Computed values

SiC in P6₃mc, recoil event initiated on the carbon sublattice, 4H polytype, on one of the polytype's inequivalent sites, bonded to 4 Si, 192-atom cell at 0 K, kicked along [0.45 0.55 -1 0.12], 26° from pointing at a bonded neighbour, on a line that passes 0.8 Å from the C atom 3.0 Å ahead, one trajectory after a recoil of 51.4 eV / RPBE on r2SCAN geometries (remark: not checked against measurements) / highest potential energy of any trajectory frame, referenced to the ideal crystal: 38.93 eV
Sb₂Te₃, recoil event initiated on the tellurium sublattice, tetradymite structure, bonded to 3 Sb, 140-atom cell at 0 K, at r2SCAN+rVV10's lattice, kicked about 3° off [11-20], 42° from pointing at a bonded neighbour, on a line that passes 0.2 Å from the Te atom 4.3 Å ahead, one trajectory after a recoil of 8.29 eV / HSE06 on r2SCAN geometries (remark: not checked against measurements) / highest potential energy of any trajectory frame, referenced to the ideal crystal: 5.61 eV
MoS₂, recoil event initiated on the molybdenum sublattice, 2H polytype, bonded to 6 S, 150-atom cell at 0 K, at r2SCAN+rVV10's lattice, kicked along [1 -0.71 -0.29 -0.73], 24° from pointing at a bonded neighbour, on a line that passes 1.0 Å from the S atom 2.2 Å ahead, one trajectory after a recoil of 20.6 eV / PBEsol on r2SCAN geometries (remark: not checked against measurements) / highest potential energy of any trajectory frame, referenced to the ideal crystal: 15.86 eV
GaP in F-43m, recoil event initiated on the gallium sublattice, bonded to 4 P, 144-atom cell at 0 K, kicked about 3° off [110], 38° from pointing at a bonded neighbour, on a line that passes 0.2 Å from the Ga atom 3.9 Å ahead, one trajectory after a recoil of 14.3 eV / DFT (r2SCAN) (remark: not checked against measurements) / highest potential energy of any trajectory frame, referenced to the ideal crystal: 10.60 eV
InP in F-43m, recoil event initiated on the indium sublattice, bonded to 4 P, 144-atom cell at 0 K, kicked along [0.34 0.92 -1], 49° from pointing at a bonded neighbour, on a line that passes 1.0 Å from the In atom 4.0 Å ahead, one trajectory after a recoil of 14.3 eV / RPBE on r2SCAN geometries (remark: not checked against measurements) / highest potential energy of any trajectory frame, referenced to the ideal crystal: 9.96 eV
ZnGaInO₄, recoil event initiated on the oxygen sublattice, layered, Ga/Zn-ordered structure, axes b < a < c, bonded to 3 In and 1 Zn, 182-atom cell at 0 K, kicked about 3° off [-100], 30° from pointing at a bonded neighbour, on a line that passes 1.1 Å from the In atom 1.9 Å ahead, one trajectory after a recoil of 17.2 eV / HSE06 on r2SCAN geometries (remark: not checked against measurements; may be off, as a trajectory didn't conserve energy well; may depend on the k-points and the cell's size) / highest potential energy of any trajectory frame, referenced to the ideal crystal: 14.21 eV
AlF₃, recoil event initiated on the fluorine sublattice, α-AlF3 structure, bonded to 2 Al, 176-atom cell at 0 K, kicked about 3° off [11-20], 39° from pointing at a bonded neighbour, on a line that passes 0.2 Å from the F atom 4.8 Å ahead, one trajectory after a recoil of 22.6 eV / DFT (r2SCAN) (remark: not checked against measurements) / highest potential energy of any trajectory frame, referenced to the ideal crystal: 17.91 eV
GaN in P63mc, recoiling N atom, wurtzite structure, bonded to 4 Ga, 192-atom cell at 0 K, kicked along [-0.37 1 -0.63 0.32], 20° from pointing at a bonded neighbour, on a line that passes 0.7 Å from the Ga atom 1.8 Å ahead, one trajectory after a recoil of 29.7 eV / r2SCAN molecular dynamics (remark: may depend on the k-points and the cell's size) / excess potential energy over the defect-free crystal at t = 293.3 fs: 17.48 eV / excess potential energy over the defect-free crystal at t = 438.9 fs: 15.05 eV
GaSb in F-43m, recoil event initiated on the gallium sublattice, bonded to 4 Sb, 144-atom cell at 0 K, kicked along [-1 -0.72 0.65], 11° from pointing at a bonded neighbour, on a line that passes 0.5 Å from the Sb atom 2.6 Å ahead, one trajectory after a recoil of 15.7 eV / HSE06 on r2SCAN geometries (remark: not checked against measurements; the pseudopotentials are a few % off in the closest collision) / highest potential energy of any trajectory frame, referenced to the ideal crystal: 13.42 eV
Al₂O₃, recoil event initiated on the aluminum sublattice, corundum structure, bonded to 6 O, 190-atom cell at 0 K, kicked about 3° off [000-1], 61° from pointing at a bonded neighbour, on a line that passes 0.2 Å from the Al atom 3.8 Å ahead, one trajectory after a recoil of 15.7 eV / PBEsol on r2SCAN geometries (remark: not checked against measurements) / highest potential energy of any trajectory frame, referenced to the ideal crystal: 10.78 eV
WSe₂, recoil event initiated on the selenium sublattice, 2H polytype, bonded to 3 W, 150-atom cell at 0 K, at r2SCAN+rVV10's lattice, kicked along [-1 0.24 0.76 0.03], 38° from pointing at a bonded neighbour, on a line that passes 1.0 Å from the Se atom 3.1 Å ahead, one trajectory after a recoil of 27.1 eV / HSE06 on r2SCAN geometries (remark: not checked against measurements) / highest potential energy of any trajectory frame, referenced to the ideal crystal: 21.03 eV
AlSb in F-43m, recoiling Al atom, bonded to 4 Sb, 144-atom cell at 0 K, kicked about 3° off [110], 38° from pointing at a bonded neighbour, on a line that passes 0.2 Å from the Al atom 4.4 Å ahead, one trajectory after a recoil of 11.9 eV / RPBE on r2SCAN geometries (remark: not checked against measurements) / highest potential energy of any trajectory frame, referenced to the ideal crystal: 8.71 eV
ordered In₀.₅Ga₀.₅As, recoil event initiated on the gallium sublattice, CuAu-ordered zinc blende structure, bonded to 4 As, 144-atom cell at 0 K, kicked about 3° off [-1-1-1], 68° from pointing at a bonded neighbour, on a line that passes 2.2 Å from the In atom 3.5 Å ahead, one trajectory after a recoil of 7.57 eV / DFT (r2SCAN) (remark: not checked against measurements) / highest potential energy of any trajectory frame, referenced to the ideal crystal: 6.56 eV
AlAs in F-43m, recoil event initiated on the aluminum sublattice, bonded to 4 As, 144-atom cell at 0 K, kicked along [-1 0.15 0.55], 46° from pointing at a bonded neighbour, on a line that passes 1.1 Å from the As atom 4.6 Å ahead, one trajectory after a recoil of 29.7 eV / r2SCAN molecular dynamics / excess potential energy over the defect-free crystal at t = 35.93 fs: 9.83 eV / excess potential energy over the defect-free crystal at t = 54.4 fs: 12.67 eV / excess potential energy over the defect-free crystal at t = 81.89 fs: 18.78 eV / excess potential energy over the defect-free crystal at t = 123.24 fs: 21.83 eV / excess potential energy over the defect-free crystal at t = 180.58 fs: 21.39 eV / excess potential energy over the defect-free crystal at t = 271.24 fs: 20.89 eV
Si3N4, recoiling N atom, β-Si3N4 structure, on a threefold axis, bonded to 3 Si, 182-atom cell at 0 K, kicked about 3° off the line of one of its bonds, towards that neighbour, 3° from pointing at a bonded neighbour, 87° from the c axis, on a line that passes 0.1 Å from the Si atom 1.7 Å ahead, one trajectory after a recoil of 51.4 eV / r2SCAN molecular dynamics / excess potential energy over the defect-free crystal at t = 293.02 fs: 21.86 eV / excess potential energy over the defect-free crystal at t = 439.25 fs: 17.11 eV